Calculated properties

WHgI6 in P42/mcm, tetragonal / r2SCAN+rVV10 / formation energy per atom: -0.09 eV per atom
V2MoO6 in Cm / r2SCAN+U / formation energy per atom: -2.08 eV per atom
PaLaB8 in P42/mnm, tetragonal / r²SCAN / formation energy per atom: -0.61 eV per atom
Nb5B3 in P2/m, monoclinic / r²SCAN / formation energy per atom: -0.64 eV per atom
Nb12Li7O24 in P-1, triclinic / r²SCAN / formation energy per atom: -2.60 eV per atom
Cr4CH2 in Pbam, orthorhombic / r²SCAN / formation energy per atom: 0.04 eV per atom
AlScP in I4/mmm, tetragonal / r2SCAN+rVV10 / formation energy per atom: -0.81 eV per atom
Nb2Gd2O7 in Fd-3m, cubic / r2SCANh / formation energy per atom: -3.28 eV per atom
CoO3CF in P4/nmm, tetragonal / r2SCAN+U+rVV10 / formation energy per atom: -1.38 eV per atom
MoBiO3 in R3c, rhombohedral / r2SCAN+U / formation energy per atom: -1.62 eV per atom
SrB2O5H2 in P212121, orthorhombic, spin-restricted / r2SCAN+rVV10 / formation energy per atom: -2.37 eV per atom
MoGaCuO5 in Pbca, orthorhombic / r²SCAN / formation energy per atom: -1.76 eV per atom
SnBiLuO6 in P2/c, monoclinic / r2SCAN+rVV10 / formation energy per atom: -2.16 eV per atom
In4Fe3MnO12 in P21/m, monoclinic / r2SCAN+U+rVV10 / formation energy per atom: -1.86 eV per atom
NiCuKF6 in P2/m, monoclinic / r2SCAN+U / formation energy per atom: -2.24 eV per atom
MoSbS4 in P63/mmc, hexagonal / r2SCAN+rVV10 / formation energy per atom: -0.42 eV per atom
SnNa2Te2S in Cmc21, orthorhombic / r2SCAN+rVV10 / formation energy per atom: -0.76 eV per atom
NbHfLaO5 in Pca21, orthorhombic / r²SCAN / formation energy per atom: -3.44 eV per atom
Nb4HfBa2O9 in P4/mmm, tetragonal / r²SCAN / formation energy per atom: -2.97 eV per atom
Fe3VTi2 in P63/mmc, hexagonal / PBEsol / formation energy per atom: -0.31 eV per atom
RuScAg2O5 in P1, triclinic / r²SCAN / formation energy per atom: -1.54 eV per atom
ZrErSbO5 in P21/c, monoclinic / r2SCAN+rVV10 / formation energy per atom: -3.16 eV per atom
GaSiAsO5 in P21, monoclinic / r2SCAN+rVV10 / formation energy per atom: -2.19 eV per atom
HfPd2O6 in Pbcn, orthorhombic / r²SCAN / formation energy per atom: -1.51 eV per atom